Q: What does r²SCAN give for C on O's site next to Hf on Al's site in α-Al2O3 (space group R-3c) (charge -1) (remark: such values missed their lab check, which had only other elements)?
A: The initial-state Al 2p binding-energy shift from the perfect crystal (one atom 2.2 Å from the defect's centre, the lower in value of 2 sorts there) is -1.28 eV, the initial-state Al 2p binding-energy shift from the perfect crystal (one atom 2.2 Å from the defect's centre, the higher in value of 2 sorts there) is -1.13 eV and the initial-state Al 2p binding-energy shift from the perfect crystal (one atom 2.6 Å from the defect's centre) is -1.36 eV.

Task: estimate the r²SCAN result for the complex formed by C at the As position and H at an interstitial site (C(As)–H(i)) in zinc-blende AlAs (space group F-43m) (defect charge of -2) (remark: such values missed their lab check, which had only other elements; one k-point can split like atoms by about 0.3 eV).
Answer: initial-state Al 2p binding-energy shift from the perfect crystal (mean over 2 atoms 1.4 Å from the defect's centre) -0.95 eV, initial-state Al 2p binding-energy shift from the perfect crystal (mean over 2 atoms 2.9 Å from the defect's centre) -0.82 eV and initial-state Al 2p binding-energy shift from the perfect crystal (mean over 2 atoms 3.6 Å from the defect's centre) -0.67 eV